Computed values

GeSCl2 (Pna21) | HSE06 | atomic volume: 39 Å³/atom
TaPt3 intermetallic (Pmmn), (011) surface plane | r²SCAN | work function Φ: 5.0 eV
Li4Zn3S5 (lithium zinc sulfide) (R3m), S-site P | the study of a defect (r2SCAN, along one configuration coordinate) | HR factor of the defect: 18.8
α-PbO2-type SnO2 (Pbcn) | r²SCAN | heat of formation: -1.8 eV per atom; vs measured: SnO2 (rutile, P42/mnm): formation enthalpy -138.8 kcal/mol
Rb2MgHfO2F4 (P4/mmm) | r²SCAN | bulk modulus B_0: 106 GPa
TiWC2 (titanium tungsten carbide) (R3m) | r²SCAN | heat of formation: -0.6 eV per atom
Sr19O18(O2) (P4/n) | r²SCAN | area-weighted mean surface energy from the Wulff construction: 0.62 J m-2 | Wulff area fraction of the main facet family: 49 % | flatness of the Wulff polyhedron: 1.76 | elongation ratio of the Wulff shape: 1 | Wulff shape sphericity Ψ: 0.81 | formation energy E_f of 5 nm NPs: -2.719 eV per atom
MnAl2Si (manganese aluminum silicide) (P6_3/mmc), (20-21) surface plane | r²SCAN | specific surface energy: 1.5 J m-2